Computed values

LDA gives ordered SrCaMg$_{0.5}$Cd$_{0.5}$P$_{2}$ (Cm, No. 8) (remark: doubtful: it includes the strain energy of another functional's geometry) a formation energy referenced to the Cmc21 phases of SrCaMgP$_{2}$ and SrCaCdP$_{2}$ of -0.210 meV per atom.